First-principles data

According to HSE06, Cu₂Si (P-62m, #189) has a formation energy from the elements of 0.01 eV per atom.
According to PBEsol, CdEr₃N (Pm-3m, #221) has a formation energy from the elements of -0.87 eV per atom.
At the HISS+SOC level, WO3 (Pbcm) (+1.5% uniaxial strain along [100]) shows a calculated smallest valence-to-conduction band gap at the same k-point of 3.142 eV. In the lab, unstrained WO3 (P21/c) shows a smallest direct gap of 3.5 eV (direct optical gap, photoelectrochemical).
At the PET-MAD-S 1.6 (machine-learned potential) level, GaAlP2 (P-4m2) (at 4.5 GPa) shows an average volume per atom of 19.4 Å3/atom.
According to DD-r2SCANH+SOC, BBaLiO₃ (C2/m, #12) has a calculated smallest valence-to-conduction band gap at the same k-point of 7.587 eV.
According to r2SCAN, B20 CoSi (P213) (+2.4% uniaxial strain along [110], other dimensions held) has a strain energy E_s of 7.507 meV atom⁻¹ and a uniaxial normal stress (compression negative) of 9.216 GPa.
At the r2SCAN level, AuCaO₂ (C2/m, #12) shows a mean bond length between the Ca site and its 6 nearest neighbours of 2.461 angstrom.
According to SCAN, F₆NaScSr (P312, #149) has a calculated smallest valence-to-conduction band gap at the same k-point of 7.845 eV.
At the r2SCAN level, BaHKO (P4/nmm, #129) shows a formation energy from the elements of -1.27 eV per atom.
According to SCAN, HgLi₂S₂ (I4/mmm, #139) has an electron band mass of 0.41 m_e.
According to HSE06, Cd₂Cl₂F₄InTl (I4mm, #107) (at 4 gigapascals) has an average volume per atom of 19.9 Å3/atom.
According to evGW0@PBEsol, AuF₅Sr (P-1, #2) has a calculated energy gap of 7.13 eV.
According to PET-MAD-S 1.6 (machine-learned potential), C₃Si₂Ti (P6₃mc, #186) (under uniaxial strain of +3% in the [0001] direction) has a strain energy E_s of 12.05 meV atom⁻¹ and a uniaxial normal stress (compression negative) of 11.55 GPa.
According to PBEsol, β-Ga₂O₃ (C2/m, #12) (under uniaxial strain of +1% in the [010] direction) has a strain energy E_s of 0.848 meV atom⁻¹ and a uniaxial normal stress (compression negative) of 2.557 GPa.
At the vdW-DF level, Na₂NiO₂ (P-3m1, #164) shows a formation energy from the elements of -1.06 eV per atom.
At the r2SCAN level, AsBiO₄ (Pbcn, #60) shows an average ε_∞ of 4.842 and a directionally averaged long-wavelength refractive index of 2.200. Experimentally, AsBiO4 (tetrarooseveltite, scheelite type, I41/a) has a refractive index of 2.2 (at 589 nm, mean index).
According to LAK, CGe₃PbSi₂Sn (Cm, #8) has a density of states N(E) averaged over approximately E_F ± 0.4 eV of 0.082 states/eV per atom.
According to MACE-MPA-0 (machine-learned potential), Ga4Al3PAs6 (R3m) (on the lattice of In4Al3PAs6) has a min. optical phonon freq. at Γ (imag. as negative) of 32.90 1/cm.
According to LDA, GeS₂Sb₂Te₂ (R3m, #160) has an average volume per atom of 25.6 Å3/atom.
At the LDA level, Hg4STe3 (R3m) (remark: doubtful: it includes the strain energy of another functional's geometry) shows a formation energy from the elements of -0.12 eV per atom.
At the LDA level, AsIn₆NP₄ (R3, #146) (-2% isotropic strain within the (0001) plane) shows a strain energy E_s of 9.161 meV atom⁻¹ and an average in-plane stress (tensile positive) of -3.232 GPa.
At the WC level, gamma-CMo (P-6m2, #187) (+3% isotropic strain within the (10-10) plane) shows a density of states N(E) averaged over approximately E_F ± 0.2 eV of 0.231 states/eV per atom and an average Fermi velocity of 5.123 10⁵ m/s.
At the MACE-MPA-0 (machine-learned potential) level, Al₂B₄N₃P₃ (C222, #21) (remark: doubtful: it relaxed to a cell whose proportions differ from the given one's by over 8%) shows a Debye temperature from elastic constants of 652.3 K.
At the HSE06 level, antiperovskite AlCGd₃ (-1.2% isotropic strain within the (001) plane) shows a density of states N(E) averaged over approximately E_F ± 0.2 eV of 0.296 states/eV per atom, a near-E_F spin polarization of -25.81 %, a maximum atom-resolved spin moment of 7.033 Bohr magnetons, a strain energy E_s of 4.179 meV atom⁻¹ and an average in-plane stress (tensile positive) of -2.354 GPa.
At the PBEsol level, SSeTeZn₃ (Cc, #9) shows a VRH shear modulus G of 28.71 GPa, a polycrystalline Young's modulus (Hill) of 74.77 GPa, a maximum phonon frequency at Γ (simulation cell) of 303.2 1/cm, a ΔH_mix relative to Zn₃SeTe₂ (Cc) and Zn₃SeS₂ (Cc) of 19.50 meV atom⁻¹, a polycrystalline Poisson's ratio ν (Hill average) of 0.302 and a polycrystalline longitudinal sound velocity of 4.393 km s⁻¹.
At the MACE-MPA-0 (machine-learned potential) level, Au₃HgTa₄Zr₄ (I4mm, #107) shows an elastic modulus C44 of 60.28 GPa, a polycrystalline Poisson's ratio ν (Hill average) of 0.348, a polycrystalline longitudinal sound velocity of 3.905 km s⁻¹, a S-wave velocity of the polycrystalline material of 1.883 km s⁻¹ and a Debye temperature from elastic constants of 233.5 K.
According to HSE06, C₂Zr₃ (P-3m1, #164) (-1.5% isotropic strain within the (11-20) plane) has a min. optical phonon freq. at Γ (imag. as negative) of 123.8 1/cm.
According to rVV10, BrF3 (Cmc21) (remark: without LO-TO splitting) has a top zone-centre optical mode of 572 1/cm.
At the PBEsol level, CuHfNbTi (P4mm, #99) shows a min. optical phonon freq. at Γ (imag. as negative) of 112.0 1/cm, an ab-plane electron-phonon resistivity at 300 K of 34.03 μΩ-cm, a c-axis electron-phonon resistivity at 300 K of 46.99 μΩ-cm, a total EPC strength λ of 0.872 and an electron mean free path (EMFP) at 300 K of 2.330 nm.
According to PBEsol, Cu₂GeNi₂ (P-3m1, #164) (remark: without LO-TO splitting) has a top zone-centre optical mode of 292 1/cm.
According to PBEsol, Ba4PBiO (I4mm) has a Debye temperature from elastic constants of 180.8 K.
At the r2SCAN level, C₄Mo₂SiZr (P3m1, #156) (-1% isotropic strain within the (10-10) plane) shows a c of 10.03 angstrom, a ρ of 5.847 g/cc, an average nearest-neighbor distance ⟨d_NN⟩ of 1.977 angstrom, a d_min(Si–first shell) of 1.848 angstrom, a longest Si bond length in the first coordination shell of 2.055 angstrom and a strain perpendicular to the (10-10) plane of 0.946 %.